Q: What does PBEsol give for CaBi2HfO6 (R3) (at 8 GPa)?
A: The strong-absorption edge at α = 10 × 10⁴ cm⁻¹ is 3.159 eV, the reflectance (589 nm) is 20.59 %, the n(589 nm) is 2.661, the k at 589 nm is 0.000, the n(193 nm) is 2.181 and the k at 193 nm is 1.794.

Task: estimate the r2SCAN result for La₆IrO₁₂ (#148) (+3% (0001) biaxial strain).
Answer: strong-absorption edge at α = 10 × 10⁴ cm⁻¹ 1.739 eV, n(589 nm) 2.468, n(193 nm) 2.389 and k at 193 nm 0.920

Task: estimate the r2SCAN+D3(BJ) result for RbAlS₂ (#15).
Answer: strong-absorption edge at α = 10 × 10⁴ cm⁻¹ 4.986 eV, reflectance (589 nm) 10.47 %, n(589 nm) 1.957, k at 589 nm 0.000, n(193 nm) 2.669 and k at 193 nm 1.042

Q: What does rev-vdW-DF2+U give for GeSiO₃ (#221) (lattice parameters set to GeTiO₃ values)?
A: The strong-absorption edge at α = 10 × 10⁴ cm⁻¹ is 2.953 eV, the reflectance (589 nm) is 25.69 %, the n(589 nm) is 3.050, the k at 589 nm is 0.128, the n(193 nm) is 0.939 and the k at 193 nm is 1.988.

Task: estimate the MN15-L result for wolframite InNbO₄ (uniaxially strained by +1.5% along [010]).
Answer: strong-absorption edge at α = 10 × 10⁴ cm⁻¹ 4.458 eV, reflectance (589 nm) 14.79 %, n(589 nm) 2.250, k at 589 nm 0.000, n(193 nm) 2.044 and k at 193 nm 1.346

Q: What does mBJ give for ZnCu₂SiTe₃S (#7)?
A: The strong-absorption edge at α = 10 × 10⁴ cm⁻¹ is 2.205 eV, the reflectance (589 nm) is 30.32 %, the n(589 nm) is 3.412, the k at 589 nm is 0.344, the n(193 nm) is 1.893 and the k at 193 nm is 2.044.

Experiment gives unstrained LuAlO3 (Pnma) a refractive index of 1.94 (single crystal, at 365 nm, Ce-activated).
Q: What does HSE06 give for LuAlO₃ (#160) (lattice parameters set to BiAlO₃ values)?
A: The strong-absorption edge at α = 10 × 10⁴ cm⁻¹ is 6.689 eV, the reflectance (589 nm) is 9.800 %, the n(589 nm) is 1.911, the k at 589 nm is 0.000, the n(193 nm) is 2.392 and the k at 193 nm is 0.095.

Q: What does r2SCAN give for Zn3Cd5Se4Te4 (Cm)?
A: The strong-absorption edge at α = 10 × 10⁴ cm⁻¹ is 2.722 eV, the reflectance (589 nm) is 24.03 %, the n(589 nm) is 2.913, the k at 589 nm is 0.158, the n(193 nm) is 1.768 and the k at 193 nm is 2.075.

In experiments on BiF3 (cubic, Fm-3m), the refractive index is 1.74 (at 589 nm).
Task: estimate the evGW@r2SCAN result for BiF₃ (#63).
Answer: strong-absorption edge at α = 10 × 10⁴ cm⁻¹ 8.362 eV, reflectance (589 nm) 7.073 %, n(589 nm) 1.725, k at 589 nm 0.000, n(193 nm) 1.958 and k at 193 nm 0.000

Task: estimate the PBEsol0 result for BeCd₃TeS₃ (#38).
Answer: strong-absorption edge at α = 10 × 10⁴ cm⁻¹ 3.998 eV, reflectance (589 nm) 17.20 %, n(589 nm) 2.417, k at 589 nm 0.000, n(193 nm) 2.671 and k at 193 nm 1.350

Q: What does EV93 give for CdTiO₃ (#62) (ε = +1.6% along [001], all other strain components zero)?
A: The strong-absorption edge at α = 10 × 10⁴ cm⁻¹ is 2.688 eV, the reflectance (589 nm) is 24.41 %, the n(589 nm) is 2.953, the k at 589 nm is 0.000, the n(193 nm) is 1.847 and the k at 193 nm is 1.313.

Task: estimate the HSE06 result for Mg₃SSe₂ (#71).
Answer: strong-absorption edge at α = 10 × 10⁴ cm⁻¹ 4.866 eV, reflectance (589 nm) 17.48 %, n(589 nm) 2.437, k at 589 nm 0.000, n(193 nm) 3.509 and k at 193 nm 2.047

Task: estimate the PBEsol result for K₂TlPO₄ (#44).
Answer: strong-absorption edge at α = 10 × 10⁴ cm⁻¹ 4.052 eV, reflectance (589 nm) 10.09 %, n(589 nm) 1.931, k at 589 nm 0.000, n(193 nm) 1.754 and k at 193 nm 1.241

Q: What does revPBE0 give for K2PdS2 (Cmc21)?
A: The strong-absorption edge at α = 10 × 10⁴ cm⁻¹ is 3.892 eV, the reflectance (589 nm) is 14.50 %, the n(589 nm) is 2.230, the k at 589 nm is 0.000, the n(193 nm) is 2.173 and the k at 193 nm is 0.888.

In experiments on unstrained TeO2 (P41212), the refractive index is 2.27 (at 633 nm).
Task: estimate the r2SCAN result for gamma-TeO₂ (uniaxially strained by +1% along [001]).
Answer: strong-absorption edge at α = 10 × 10⁴ cm⁻¹ 3.882 eV, reflectance (589 nm) 15.25 %, n(589 nm) 2.281, k at 589 nm 0.000, n(193 nm) 2.194 and k at 193 nm 1.312

Measurements on unstrained SnSe (Pnma) find a refractive index of 3.595 (extrapolated to infinite wavelength).
Q: What does HSE06 give for SnSe (#139) (lattice parameters set to PbSe values)?
A: The strong-absorption edge at α = 10 × 10⁴ cm⁻¹ is 1.434 eV, the reflectance (589 nm) is 52.97 %, the n(589 nm) is 5.671, the k at 589 nm is 1.931, the n(193 nm) is 0.995 and the k at 193 nm is 1.301.

Task: estimate the HSE06 result for Rb2SnSeTe (P21/m) (remark: doubtful).
Answer: strong-absorption edge at α = 10 × 10⁴ cm⁻¹ 2.012 eV and reflectance (589 nm) 31.50 %

Experimentally, GeAsS3 (amorphous) has a refractive index of 2.393 (film, at 632.8 nm, before light exposure).
Q: What does evGW0@r2SCAN give for GeAsS3 (C2/m) (on the lattice of SiAsS3)?
A: The strong-absorption edge at α = 10 × 10⁴ cm⁻¹ is 2.820 eV, the reflectance (589 nm) is 29.25 %, the n(589 nm) is 3.356, the n(193 nm) is 1.938 and the k at 193 nm is 1.996.

Task: estimate the HSE06 result for Li₂Ge₂S₃ (#12) (lattice parameters set to Li₂Ge₂Se₃ values).
Answer: strong-absorption edge at α = 10 × 10⁴ cm⁻¹ 2.531 eV, reflectance (589 nm) 25.38 %, n(589 nm) 3.028, k at 589 nm 0.081, n(193 nm) 2.026 and k at 193 nm 1.298

In experiments on N2 (solid) at ambient pressure, the refractive index is 1.22 (at 488 nm, 60 K).
Q: What does LAK give for N (#71) (at 3 GPa)?
A: The strong-absorption edge at α = 10 × 10⁴ cm⁻¹ is 8.302 eV, the reflectance (589 nm) is 4.167 %, the n(589 nm) is 1.513, the k at 589 nm is 0.000, the n(193 nm) is 1.693 and the k at 193 nm is 0.000.

Q: What does OFR2 give for SrPbHf₂O₆ (#51) (Pmma ordering, 67% unlike pairs) (remark: doubtful)?
A: The strong-absorption edge at α = 10 × 10⁴ cm⁻¹ is 4.162 eV.

Q: What does HSE06 give for LiNaPb2Cl6 (R3)?
A: The strong-absorption edge at α = 10 × 10⁴ cm⁻¹ is 5.019 eV, the reflectance (589 nm) is 11.40 %, the n(589 nm) is 2.019, the k at 589 nm is 0.000, the n(193 nm) is 2.368 and the k at 193 nm is 1.700.

Q: What does HSE06 give for K₃Ag₃SbAs (#160) (at 4.5 GPa)?
A: The strong-absorption edge at α = 10 × 10⁴ cm⁻¹ is 2.190 eV, the reflectance (589 nm) is 31.41 %, the n(589 nm) is 3.509, the k at 589 nm is 0.367, the n(193 nm) is 1.205 and the k at 193 nm is 1.479.

Task: estimate the HSE06 result for SrZrTeO6 (P312) (at 6 GPa).
Answer: strong-absorption edge at α = 10 × 10⁴ cm⁻¹ 6.016 eV, reflectance (589 nm) 8.389 %, n(589 nm) 1.815, k at 589 nm 0.000, n(193 nm) 2.224 and k at 193 nm 0.431